[scalar-relativistic MP2] single gas-phase pair of neutral Co and Sb atoms, b = 0 trajectory on the lowest electronic state found, as a function of relative translational energy (remark: not checked against measurements): distance of closest approach at 100 eV = 1.098 Å
[scalar-relativistic PBE0] single gas-phase pair of neutral Br and I atoms, b = 0 trajectory on the lowest electronic state found, as a function of relative translational energy (remark: not checked against measurements): distance of closest approach at 1000 eV = 0.685 Å, distance of closest approach at 3000 eV = 0.4805 Å
[scalar-relativistic r2SCAN] single gas-phase pair of neutral N and Y atoms, b = 0 trajectory on the lowest electronic state found, as a function of relative translational energy (remark: not checked against measurements): distance of closest approach at 1 eV = 1.364 Å, distance of closest approach at 3 eV = 1.314 Å, distance of closest approach at 10 eV = 1.199 Å, distance of closest approach at 30 eV = 1.038 Å, distance of closest approach at 100 eV = 0.831 Å, distance of closest approach at 300 eV = 0.626 Å
[scalar-relativistic ωB97M-V] single gas-phase pair of neutral Zn and Cd atoms, b = 0 trajectory on the lowest electronic state found, as a function of relative translational energy (remark: not checked against measurements): distance of closest approach at 1 eV = 2.295 Å, distance of closest approach at 3 eV = 1.990 Å, distance of closest approach at 10 eV = 1.668 Å, distance of closest approach at 30 eV = 1.394 Å, distance of closest approach at 100 eV = 1.115 Å, distance of closest approach at 300 eV = 0.866 Å
[scalar-relativistic ωB97M-V] single gas-phase pair of neutral K and Ti atoms, b = 0 trajectory on the lowest electronic state found, as a function of relative translational energy (remark: not checked against measurements): distance of closest approach at 1000 eV = 0.4792 Å, distance of closest approach at 3000 eV = 0.3158 Å
[scalar-relativistic ωB97M-V] an isolated pair of neutral Sr and Lu atoms, lowest electronic state found, head-on collision, by centre-of-mass energy (remark: not checked against measurements): distance of closest approach at 1 eV = 2.675 Å, distance of closest approach at 3 eV = 2.265 Å, distance of closest approach at 10 eV = 1.846 Å, distance of closest approach at 30 eV = 1.514 Å, distance of closest approach at 100 eV = 1.191 Å, distance of closest approach at 300 eV = 0.933 Å
[scalar-relativistic MP2] single gas-phase pair of neutral Sc and As atoms, b = 0 trajectory on the lowest electronic state found, as a function of relative translational energy (remark: not checked against measurements): distance of closest approach at 1 eV = 1.804 Å, distance of closest approach at 3 eV = 1.721 Å, distance of closest approach at 10 eV = 1.545 Å, distance of closest approach at 100 eV = 1.024 Å, distance of closest approach at 300 eV = 0.769 Å, distance of closest approach at 1000 eV = 0.533 Å
[scalar-relativistic LDA] an isolated pair of neutral Fe and Au atoms, lowest electronic state found, head-on collision, by centre-of-mass energy (remark: not checked against measurements): distance of closest approach at 1 eV = 1.778 Å, distance of closest approach at 3 eV = 1.704 Å, distance of closest approach at 10 eV = 1.551 Å, distance of closest approach at 30 eV = 1.344 Å, distance of closest approach at 100 eV = 1.090 Å, distance of closest approach at 300 eV = 0.866 Å
[scalar-relativistic CCSD(T)] an isolated pair of neutral Ag and Ba atoms, lowest electronic state found, head-on collision, by centre-of-mass energy (remark: not checked against measurements; less sure, as one determinant describes the pair poorly): distance of closest approach at 10 eV = 1.797 Å, distance of closest approach at 30 eV = 1.525 Å
[scalar-relativistic ωB97M-V] single gas-phase pair of neutral C and Ag atoms, b = 0 trajectory on the lowest electronic state found, as a function of relative translational energy (remark: not checked against measurements): distance of closest approach at 1 eV = 1.538 Å, distance of closest approach at 3 eV = 1.437 Å, distance of closest approach at 10 eV = 1.255 Å, distance of closest approach at 30 eV = 1.045 Å, distance of closest approach at 100 eV = 0.813 Å, distance of closest approach at 300 eV = 0.620 Å
[scalar-relativistic ωB97M-V] single gas-phase pair of neutral O and Se atoms, b = 0 trajectory on the lowest electronic state found, as a function of relative translational energy (remark: not checked against measurements): distance of closest approach at 1 eV = 1.289 Å, distance of closest approach at 3 eV = 1.249 Å, distance of closest approach at 10 eV = 1.157 Å, distance of closest approach at 30 eV = 1.021 Å, distance of closest approach at 100 eV = 0.825 Å, distance of closest approach at 300 eV = 0.614 Å
[scalar-relativistic ωB97M-V] isolated neutral Zn–Zn diatomic system, b = 0 trajectory on the lowest electronic state found, as a function of relative translational energy (remark: not checked against measurements): distance of closest approach at 1 eV = 2.172 Å, distance of closest approach at 3 eV = 1.863 Å, distance of closest approach at 10 eV = 1.541 Å, distance of closest approach at 30 eV = 1.269 Å, distance of closest approach at 100 eV = 1.007 Å, distance of closest approach at 300 eV = 0.781 Å
[scalar-relativistic LDA] an isolated pair of neutral P and Re atoms, lowest electronic state found, head-on collision, by centre-of-mass energy (remark: not checked against measurements; lacks spin-orbit coupling, which matters here): distance of closest approach at 1 eV = 1.607 Å, distance of closest approach at 3 eV = 1.561 Å, distance of closest approach at 10 eV = 1.453 Å, distance of closest approach at 30 eV = 1.282 Å, distance of closest approach at 100 eV = 1.032 Å, distance of closest approach at 300 eV = 0.806 Å
[scalar-relativistic r2SCAN] single gas-phase pair of neutral He and Tc atoms, b = 0 trajectory on the lowest electronic state found, as a function of relative translational energy (remark: not checked against measurements; r2SCAN's free Tc atom has a configuration that isn't the lowest in CCSD(T)): distance of closest approach at 1 eV = 1.780 Å, distance of closest approach at 3 eV = 1.408 Å, distance of closest approach at 10 eV = 1.115 Å, distance of closest approach at 30 eV = 0.877 Å, distance of closest approach at 100 eV = 0.631 Å
[scalar-relativistic Hartree-Fock] an isolated pair of neutral Sb and Re atoms, lowest electronic state found, head-on collision, by centre-of-mass energy (remark: not checked against measurements; lacks spin-orbit coupling, which matters here): distance of closest approach at 1 eV = 2.327 Å, distance of closest approach at 3 eV = 2.119 Å, distance of closest approach at 10 eV = 1.854 Å, distance of closest approach at 30 eV = 1.585 Å, distance of closest approach at 100 eV = 1.273 Å, distance of closest approach at 300 eV = 1.004 Å
[scalar-relativistic CCSD(T)] single gas-phase pair of neutral B and Pt atoms, b = 0 trajectory on the lowest electronic state found, as a function of relative translational energy (remark: not checked against measurements): distance of closest approach at 300 eV = 0.626 Å, distance of closest approach at 1000 eV = 0.4234 Å, distance of closest approach at 3000 eV = 0.2774 Å